Calculated properties

ordered In0.25Al0.75Sb0.5As0.5 (R3m, rhombohedral), under biaxial strain of -1.5% in the (0001) plane by HSE06 -> calculated minimum direct band gap 0.367 eV, energy difference ΔE with respect to the unstrained lattice 4.940 meV per atom, average in-plane stress (tensile positive) -2.027 GPa
Cu7Sb (Fm-3m, cubic) by PBEsol -> mean atomic volume 12.8 Å3/atom
CrPTe3 (C2/m) by HSE06 -> largest local magnetic moment (spin contribution) 3.280 μ_B
ScCo2Al5 (I4/mmm, tetragonal) by PBEsol -> mean atomic volume 14.3 Å3/atom
V5Co (Cmmm), -0.75% biaxial strain in the (001) plane by r²SCAN -> cell parameter a 2.926 Å, unit-cell edge length b 12.25 Å, unit cell dimension c 4.199 Å, density 6.921 g/cm³, mean NN distance 2.491 Å, shortest bond length from Co to its first coordination sphere 2.479 Å
AuIn2 (Fm-3m, cubic), under +5.4% shear between [001] and [110] by OFR2 -> τ_shear 1.469 GPa
L12 PtNi3 (Pm-3m), +2% biaxial strain in the (111) plane by WC -> orbital contribution to the magnetic moment of the most magnetic element 0.023 μ_B
CTe2 (P42/mnm, tetragonal), P = 1.5 GPa by HSE06+D3(BJ) -> calculated minimum direct band gap 1.712 eV, hole effective mass (harmonic mean over directions) 0.341 m0
NbVF6 (I4/mmm, tetragonal), +2% biaxial strain in (110), no Poisson relaxation by HSE06 -> largest local magnetic moment (spin contribution) 2.646 μ_B
BeCuSn2As4 (I-4, tetragonal) by MS-PBEl (remark: doubtful: it includes the strain energy of another functional's geometry) -> ΔEf -0.08 eV/atom
V2WO8 (P1, triclinic), P1 ordered phase, 75% dissimilar pairs by PET-OMat-S (machine-learned potential) -> modulus of rigidity (Hill average) 45.51 GPa, polycrystalline Young's modulus (Hill) 113.9 GPa, ω_max(Γ) of the simulation cell 998.5 cm^-1, total energy with respect to the Cm configuration with 20% unlike-atom pairs 19.28 meV per atom, Poisson's ratio νH in the Hill approximation 0.251, longitudinal acoustic velocity (polycrystalline average) 5.400 km/s
Pd3Au4 (Immm, orthorhombic) by PBEsol -> N(E) within ~0.2 eV of EF 0.488 states/eV per atom
WMo3VC5 (Amm2) by r²SCAN -> cell parameter a 2.803 Å, unit-cell edge length b 2.901 Å, unit cell dimension c 25.04 Å, density 9.504 g/cm³, mean NN distance 2.174 Å, shortest bond length from W to its first coordination sphere 2.186 Å
BaYAlO4 (Imma, orthorhombic) by r²SCAN -> hole effective mass (harmonic mean over directions) 1.262 m0
TaNb2Mo4 (R3m, rhombohedral) by r²SCAN -> cell parameter a 3.052 Å, unit cell dimension c 44.46 Å, density 10.42 g/cm³, mean NN distance 2.703 Å
Ir3TiAl4 (P2/m, monoclinic) by RPA@r2SCAN -> ΔEf -0.75 eV/atom
ScGe2 (Cmcm, orthorhombic), under biaxial strain of -1.6% in the (001) plane by r²SCAN -> N(E) within ~0.2 eV of EF 0.360 states/eV per atom, energy difference ΔE with respect to the unstrained lattice 4.845 meV per atom, average in-plane stress (tensile positive) -2.781 GPa
ordered In0.25Al0.75As0.75P0.25 (Amm2, orthorhombic) by B3LYP -> calculated VBM–CBM gap 2.48 eV
ScNb2O6 (P21), +2% uniaxial strain along [100] by r²SCAN -> cell parameter a 5.836 Å, unit-cell edge length b 4.697 Å, unit cell dimension c 7.884 Å, density 5.040 g/cm³, mean NN distance 1.989 Å, shortest bond length from Nb to its first coordination sphere 1.930 Å
Zr2Ti3Ge4 (P21/c), at 2 GPa by r²SCAN -> mean atomic volume 16.8 Å3/atom
Hf2Sn2C3O (R-3m, rhombohedral), P = 15 GPa by TM -> calculated VBM–CBM gap 0.00 eV
vacancy-ordered double perovskite Rb2SeBr6, +2.4% axial strain along [111] at fixed cross-section by DD-r2SCANH -> calculated VBM–CBM gap 3.49 eV
orthorhombic SiSe2, under biaxial strain of +1.5% in the (001) plane by rev-vdW-DF2 -> lowest zone-center optical phonon frequency (negative if imaginary) 48.43 cm^-1
ordered Hg0.375Zn0.625S0.75Te0.25 (P3m1, trigonal), ε_[0001] = -0.5%, uniaxial by HSE06 -> calculated minimum direct band gap 0.650 eV, energy difference ΔE with respect to the unstrained lattice 0.173 meV per atom, uniaxial stress (tension positive) -0.457 GPa
Ti5Co2 (C2/c), at 5 GPa by HSEsol (remark: doubtful: the cell's symmetry or starting geometry may have kept it from a lower structure) -> N(E) within ~0.4 eV of EF 0.475 states/eV per atom
InF3 (R-3c), -3% biaxial strain in the (0001) plane by PBEsol (remark: doubtful) -> hole effective mass (harmonic mean over directions) 3.068 m0
Ni5Cu7 (P3m1, trigonal), under biaxial strain of -2.4% in the (0001) plane by PET-OMat-S (machine-learned potential) -> energy difference ΔE with respect to the unstrained lattice 15.55 meV per atom, average in-plane stress (tensile positive) -9.785 GPa
Mg2In3 (R-3m, rhombohedral), under biaxial strain of -4.5% in the (11-20) plane by GAM -> N(E) within ~0.2 eV of EF 0.388 states/eV per atom
CaFeC (P4/nmm, tetragonal) by PBEsol -> mean atomic volume 15.7 Å3/atom
Pt7Al (Fm-3m, cubic), ε_[111] = +3%, uniaxial by EAM (force field) -> mean atomic volume 15.2 Å3/atom
Ga7P5Sb2 (R3m, rhombohedral), under biaxial strain of -1.5% in the (10-10) plane by PBEsol -> calculated VBM–CBM gap 0.00 eV
CrTe2 (Pnnm, orthorhombic) by PBEsol+SOC (remark: not the ground state) -> calculated VBM–CBM gap 0.00 eV